Calculated properties

Compound & Symmetry & System & Functional & Remark & Result \\
\hline
amorphous Si3N4 with 4.3×10¹⁴ cm⁻² NH2 and 4.3×10¹⁴ cm⁻² NH & - & reaction N-H* + LaCp3 → N-La(C5H5)2* + CpH (LaCp3 = tris(cyclopentadienyl)lanthanum), 1.16 nm² surface unit cell & HSE06-D3(BJ)//r2SCAN+rVV10 & not checked against measurements; its edge-sharing tetrahedra may be unusually reactive; one patch of a glass that a learned potential made; the slab has a lower form & reaction energy from the separated reactants to the adsorbed products -1.05 eV; overall energy change of reaction from isolated reactants to isolated products -0.50 eV; gaseous product desorption energy 0.55 eV \\
SiF3* dissociation to SiF2* + F* on Ni-terminated δ-Ni2Si(100) (cell axes ordered b < a < c) & - & - & r2SCAN+rVV10//rev-vdW-DF2 & the same calculation in rev-vdW-DF2 missed its lab check & activation barrier relative to the adsorbed reactant 1.05 eV \\
bare Au(111) surface & - & ordered monolayer of the thiol C7H8S (R-SH → RS* + ½ H2, R = benzyl), molecular coverage 4.58 nm⁻², 2 per periodic cell & r2SCAN+rVV10 on rev-vdW-DF2 geometries & not checked against measurements; without the metal adatoms that real thiolates bind; without the herringbone reconstruction & monolayer formation energy per molecule from the uncoated substrate and the vapor (negative values favorable) -1.10 eV \\
indium gallium zinc oxide & R3m & Ti incorporated on the Zn sublattice (Ti_Zn), ordered host, defect charge +2, defect density 1E20/cm³, carrier scattering of phonons omitted, direction-averaged & PBEsol (partly with r2SCAN force constants) + T-matrix and Boltzmann transport & the same calculation in r2SCAN missed its lab check on dopants that give free carriers; the defect's scattering is probably a little low; the real, disordered material conducts heat much less well & LTC at room temperature with the defect modelled solely by changes in interatomic force constants 20.4 W/m-K \\
gas-phase dissociative electron attachment e⁻ + Ir(hfac)(C2H4)2 → Ir(C2H4)2⁻ + hfac & - & hfac: hexafluoroacetylacetonato & B2GP-PLYP-D3(BJ)//ωB97X-D3(BJ) & not checked against measurements & thermodynamic threshold energy at 0 K 3.46 eV \\
initially bare Mo(100), after adsorbing 10.1 F per nm² & - & reaction HF(g) → F(surface) + 1/2 H2(g), 0.79 nm² cell & r2SCAN+rVV10 & this method missed its lab check; r2SCAN+rVV10's magnetism here may be an artefact & ΔE_r averaged over coverage from 0 to this value -1.74 eV \\
electron-induced loss of a singly charged oxygen cation from gas-phase HO2 leaving neutral OH and 2 free electrons & - & parent molecule: hydroperoxyl radical & CCSD(T)//ωB97X-D3(BJ) & not checked against measurements & thermodynamic threshold energy at 0 K 16.21 eV \\
the gas-phase dissociative electron attachment e⁻ + MoO2Cl(OMe) → MoO2(OMe)⁻ + Cl & - & - & B2GP-PLYP-D3(BJ)//ωB97X-D3(BJ) & not checked against measurements & thermodynamic threshold energy at 0 K 2.74 eV \\
lone V atom on a substrate-free pristine 1T-SnS2 single layer & - & at the highest point of the minimum-energy path through the sheet & r2SCAN+rVV10 & - & d_⊥ from the sheet mid-plane 0.29 angstrom; net atomic charge of V from Bader analysis 1.31 e; site-projected moment of V (Hirshfeld scheme) 1.08 μB; net spin magnetization 1 μB; shortest V-S distance 2.11 angstrom; shortest V-Sn distance 2.55 angstrom \\
Σ27 (115)[1-10] symmetric tilt grain boundary in rock-salt TiN & - & - & DFT-PBEsol & not checked against measurements & ideal work of separation 1.94 J m-2 \\
MgF2 (bulk) & P42/mnm & etch reaction MgF2(s) + 2 pyridine(g) → MgF2(py)2(g) (py = pyridine) & RPBE//r2SCAN+rVV10 & only r2SCAN+rVV10 has a lab check's verdict & ΔE_overall per atom removed 1.13 eV \\
amorphous Al2O3 film surface with an areal OH density of 7.2/nm² & - & reaction [C4H9O3P]H* + MoO2Cl2 → [C4H9O3P]MoO2Cl* + HCl at a full inhibitor layer of butylphosphonic acid (bound by BuPO3H2 + OH* → PC4H10O3* + H2O; 5.4 per nm²), less one molecule per cell,, 1.11 nm² supercell, gas pressure 10 Pa & transition-state theory on HSE06-D3(BJ)//r2SCAN+rVV10 & not checked against measurements; no saddle was found; one patch of a glass that a learned potential made; the products lie above the transition state; the reference layer relaxed to a lower form; the slab has a lower form; with estimated vibrations & log10 of the reactive uptake coefficient at 400 °C -2.3 \\
amorphous In-Ga-Zn oxide (In:Ga:Zn = 1:3:2) & - & O atom (neighbours Ga at 1.92 Å (which has 3 O), Zn at 2.01 Å (5 O), Zn at 2.07 Å (4 O), In at 2.26 Å (6 O); 3.02 Å from the defect) at an O vacancy holding one H (charge 0; as H on metal; the missing O was bonded to 1 In, 1 Ga and 1 Zn; nearest metals Zn at 1.8 Å, Ga at 1.8 Å, In at 2.5 Å, Ga at 3.1 Å and Zn at 3.2 Å) & DFT-r2SCAN & not checked against measurements; a learned potential made the glass; this form is never the stable one in HSE06 & Fermi contact coupling A_iso of ¹⁷O -60.4 MHz; ¹⁷O hyperfine coupling A_xx (smallest-magnitude principal value) -50.2 MHz; intermediate-magnitude principal component of the oxygen-17 hyperfine interaction -50.4 MHz; ¹⁷O HFC tensor principal value of greatest magnitude -80.7 MHz \\
silicon & Fd-3m & under equibiaxial tensile strain in the (111) plane, relaxed along the normal & DFT-r2SCAN & not checked against measurements & theoretical strength σ_th under biaxial loading (first maximum of true stress vs. strain) 18.7 GPa; engineering strain at the ideal biaxial strength 18 %; ideal biaxial strength normalised to the biaxial modulus (σ_max/M) 0.080 \\
CH2C(CH)CH2 on Al/Ir-terminated IrAl(110) & - & - & rev-vdW-DF2 & - & adsorbate net charge from Bader charge analysis -0.96 e; Δφ on adsorption at 1.02 nm² per adsorbate -0.60 eV; harmonic ν_max of the adsorbate 3088 cm-1 \\
bare Cu(111) & - & O atom (in Cl2OP; bonded to P, and to Cu of the surface) of reacted POCl3 (split into Cl2OP (on Cu) and Cl (on Cu)), coverage 1.14 per nm² & r2SCAN on r2SCAN+rVV10 geometries & other products may be lower & Q_Bader of O (ground state) -1.38 e; Bader charge on core-ionised O, counting the hole's positive charge -0.86 e; screening electrons gained by the adsorbate with the core hole (Bader count, which overstates charge transfer) 0.62 \\